Computed values

compound & space group & method & remark & maximum atomic magnetic moment μ$_{max}$ [μ_B] & magnetization [T] & magnitude of the spin polarisation P at the Fermi energy [%] & magnetic energy difference ΔE = E$_{other}$ − E$_{FM}$ (lowest-energy other order) [meV per magnetic atom] \\
\hline
HgLa & Cmcm, No. 63 & r2SCAN & - & 0.15 & 0.07 & 22 & 9 \\
CsCl-type TbTe & - & PBE & 4f moments left out & 0.26 & 0.11 & 7 & 8.9 \\